Hf3SnSe6Te2 in Cm, no. 8, sheet, thickness of 2 layers
functional: rVV10
remark: doubtful
work function: 5.6 eV

Cs2As3 in Fmmm, no. 69, neutral As_i, 30 atoms/cell
functional: PBEsol
remark: doubtful
net spin moment of the cell: 0.105 μB
largest spin moment on one atom: 0.013 μB

Li4ZnN2 in R-3m, (11-20) surface, 5.4 Å film
functional: LDA
calculated band gap: 1.1 eV

Cs5CuSb2(11-20) in R-3m, no. 166, 12.7 Å thin film
functional: HSE03
calculated smallest direct gap: 0.583 eV

CrAlSe3 in P21/m
functional: TASK
electron effective mass: 1.02 electron masses

CoPtNi2Si5(11-20) in P3m1, no. 156, 5.6 Å thin film
functional: HSE06
work function: 4.7 eV

RhAgTe4 in P2/m, no. 10, Cu_Ag, 1 of 4 replaced
functional: r2SCAN
density of states within about 0.4 eV of the Fermi level: 0.329 states/eV per atom

ordered In0.75Al0.25As in Pm, no. 6, Zn_Al (site 1 of 2), 1 of 4 replaced
functional: HSE06
remark: doubtful: it includes the strain energy of another functional's geometry
substitution energy: 1.4 eV

ordered Ge0.5625Si0.4375 in P3m1, no. 156, Sb_Ge (site 6 of 9), 1 of 27 replaced
functional: r2SCAN
substitution energy: 1.2 eV

Ru4Co7Ni in P3m1, no. 156
functional: LDA
density of states within about 0.4 eV of the Fermi level: 1.196 states/eV per atom
spin polarisation near the Fermi level: -20.23 %
largest spin moment on one atom: 1.748 μB

Pt3Sn4(001) in C2/m, no. 12, 10.8 Å thin film
functional: HSE06
work function: 4.6 eV

TiMo2Ge6 in C222, no. 21
functional: r2SCAN
density of states within about 0.4 eV of the Fermi level: 0.371 states/eV per atom

TiS2, Bi_Ti in a sheet, 1 of 12 replaced
functional: TASK
work function: 6.4 eV

sudovikovite (PtSe2), Au_Pt, 1 of 9 replaced
functional: rev-vdW-DF2
substitution energy: 1.3 eV

ZnIn2S4 in R3m, no. 160, sheet, 1-layer slab
functional: v2-sregTM
remark: doubtful
work function: 4.1 eV

Fr2AgAuCl6 in I4/mmm, no. 139, neutral Ag_i, 30 atoms/cell
functional: r2SCAN+rVV10
net spin moment of the cell: 1 μB
largest spin moment on one atom: 0.295 μB